| formula | symmetry | case | method | remark | result |
|---|---|---|---|---|---|
| YSi2NbO8 | I-4 | aluminum-on-silicon substitution (site 2 of 2), 1 in every 4 substituted | DFT (PBEsol) | - | net spin moment of the cell 1 μB; largest spin moment on one atom 0.116 μB |
| InGaAlSb3 | Imm2 | neutral aluminum vacancy defect, 30-atom supercell at +2% (100) epitaxial strain ({100} in tetragonal indexing), pure-element chemical potentials | DFT (PBEsol) | doubtful | formation energy 2.37 eV |
| CaNi4PbSi2 | P-6m2 | - | DFT (PBE) | - | density of states within about 0.4 eV of the Fermi level 0.591 states/eV per atom |
| alpha-cristobalite-like CO2 | - | (1 0 0)-oriented surface, 8.2 Å slab | HSE06@PBE | - | electron affinity 3.47 eV |